compound  space group  case  method  remark  result  observed
AlNaSi3O8  P-4, no. 81  compare: structure  BEEF-vdW  -  formation energy calculated with the BEEF-vdW functional -2.771 eV atom⁻¹; formation energy uncertainty from the BEEF-vdW ensemble 0.243 eV atom⁻¹; BEEF-vdW error estimate for the energy above the trial's reported lower-lying structure 6 meV per atom; ensemble probability of being more stable than the lower-energy structure reported in its trial 0.0 %  AlNaSi3O8 (low albite, P-1): formation enthalpy -3935.1 kJ/mol (298 K, from the elements, adjusted for consistency with phase equilibria)
Al4NbSc  F-43m, no. 216  compare: mixture  BEEF-vdW  -  formation energy calculated with the BEEF-vdW functional -0.420 eV atom⁻¹; formation energy uncertainty from the BEEF-vdW ensemble 0.039 eV atom⁻¹; uncertainty in the energy above the competing-phase mixture 27 meV per atom; fraction of the ensemble in which it is lower in energy than the mixture of competing phases 15 %  -
TlLiO2  I41/amd, no. 141  compare: structure  BEEF-vdW  -  formation energy calculated with the BEEF-vdW functional -1.091 eV atom⁻¹; formation energy uncertainty from the BEEF-vdW ensemble 0.197 eV atom⁻¹; BEEF-vdW error estimate for the energy above the trial's reported lower-lying structure 37 meV per atom; ensemble probability of being more stable than the lower-energy structure reported in its trial 7 %  -
LiPrPb6  Fm-3m  compare: mixture  BEEF-vdW  -  formation energy calculated with the BEEF-vdW functional -0.204 eV atom⁻¹; formation energy uncertainty from the BEEF-vdW ensemble 0.071 eV atom⁻¹; uncertainty in the energy above the competing-phase mixture 12 meV per atom; fraction of the ensemble in which it is lower in energy than the mixture of competing phases 1 %  -
Ho5Ni3Be  C2/m  compare: elements  BEEF-vdW  -  formation energy calculated with the BEEF-vdW functional -0.329 eV atom⁻¹; formation energy uncertainty from the BEEF-vdW ensemble 0.085 eV atom⁻¹  -
ZrZnAl2  P4/mmm  compare: mixture  BEEF-vdW  -  formation energy calculated with the BEEF-vdW functional -0.473 eV atom⁻¹; formation energy uncertainty from the BEEF-vdW ensemble 0.022 eV atom⁻¹; uncertainty in the energy above the competing-phase mixture 3 meV per atom; fraction of the ensemble in which it is lower in energy than the mixture of competing phases 100 %  -
1T-PdSe2  P-3m1  compare: structure  BEEF-vdW  -  formation energy calculated with the BEEF-vdW functional -0.226 eV atom⁻¹; formation energy uncertainty from the BEEF-vdW ensemble 0.071 eV atom⁻¹; BEEF-vdW error estimate for the energy above the trial's reported lower-lying structure 56 meV per atom; ensemble probability of being more stable than the lower-energy structure reported in its trial 33 %  -
V2CrO7  P-1, no. 2  compare: mixture  BEEF-vdW  relaxed again into space group R-3  formation energy calculated with the BEEF-vdW functional -2.171 eV atom⁻¹; formation energy uncertainty from the BEEF-vdW ensemble 0.230 eV atom⁻¹; uncertainty in the energy above the competing-phase mixture 17 meV per atom; fraction of the ensemble in which it is lower in energy than the mixture of competing phases 11 %  -
AlGeSbO6  P312  compare: structure  BEEF-vdW  -  formation energy calculated with the BEEF-vdW functional -1.838 eV atom⁻¹; formation energy uncertainty from the BEEF-vdW ensemble 0.225 eV atom⁻¹; BEEF-vdW error estimate for the energy above the trial's reported lower-lying structure 10 meV per atom; ensemble probability of being more stable than the lower-energy structure reported in its trial 0.0 %  -
AsSeI  P3m1, no. 156  compare: elements  BEEF-vdW  -  formation energy calculated with the BEEF-vdW functional -0.119 eV atom⁻¹; formation energy uncertainty from the BEEF-vdW ensemble 0.040 eV atom⁻¹  -
Hf2CaSrO6  R3, no. 146  compare: mixture  BEEF-vdW  -  formation energy calculated with the BEEF-vdW functional -3.360 eV atom⁻¹; formation energy uncertainty from the BEEF-vdW ensemble 0.316 eV atom⁻¹; uncertainty in the energy above the competing-phase mixture 21 meV per atom; fraction of the ensemble in which it is lower in energy than the mixture of competing phases 2 %  -
KSiH3  Pnma, no. 62  compare: mixture  BEEF-vdW  relaxed again to a volume 12% larger than its try's  formation energy calculated with the BEEF-vdW functional -0.144 eV atom⁻¹; formation energy uncertainty from the BEEF-vdW ensemble 0.093 eV atom⁻¹; uncertainty in the energy above the competing-phase mixture 21 meV per atom; fraction of the ensemble in which it is lower in energy than the mixture of competing phases 23 %  -
Cu3GdO6  C2/m, no. 12  compare: mixture  BEEF-vdW  -  formation energy calculated with the BEEF-vdW functional -1.153 eV atom⁻¹; formation energy uncertainty from the BEEF-vdW ensemble 0.192 eV atom⁻¹; uncertainty in the energy above the competing-phase mixture 53 meV per atom; fraction of the ensemble in which it is lower in energy than the mixture of competing phases 1 %  -
Tc3Ta3BP2  P-62m, no. 189  compare: mixture  BEEF-vdW  -  formation energy calculated with the BEEF-vdW functional -0.640 eV atom⁻¹; formation energy uncertainty from the BEEF-vdW ensemble 0.141 eV atom⁻¹; uncertainty in the energy above the competing-phase mixture 44 meV per atom; fraction of the ensemble in which it is lower in energy than the mixture of competing phases 31 %  -
NbF4  I4/mmm, no. 139  compare: mixture  BEEF-vdW  -  formation energy calculated with the BEEF-vdW functional -3.068 eV atom⁻¹; formation energy uncertainty from the BEEF-vdW ensemble 0.249 eV atom⁻¹; uncertainty in the energy above the competing-phase mixture 45 meV per atom; fraction of the ensemble in which it is lower in energy than the mixture of competing phases 22 %  -
RhYTe  F-43m, no. 216  compare: unasked  BEEF-vdW  -  formation energy calculated with the BEEF-vdW functional -1.082 eV atom⁻¹; formation energy uncertainty from the BEEF-vdW ensemble 0.164 eV atom⁻¹  -